r2SCAN+rVV10 predicts that a free-standing (010) film of 6 cation layers cut from polar orthorhombic (Pca21) HfO2 (polar axis c, 2×1 cell, bare, doped with 2 Y for Hf and 1 O vacancy per 53 Å² cell, dopants in the outermost cation layer at the face with the higher vacuum level before doping) (remark: this method missed its lab check; includes the doped film's leaving its phase with the dopants in the middle) has a dopant segregation energy E_seg referenced to the film's middle layers (negative when segregation is favoured) of 0.225 eV per Y.
r2SCAN+rVV10 predicts that a free-standing (101) film of 6 cation layers cut from anatase (I41/amd) TiO2 (2×1 cell, bare, doped with 2 Y for Ti and 1 O vacancy per 39 Å² cell, dopants in the outermost cation layer) (remark: this method missed its lab check) has a dopant segregation energy E_seg referenced to the film's middle layers (negative when segregation is favoured) of -0.401 eV per Y.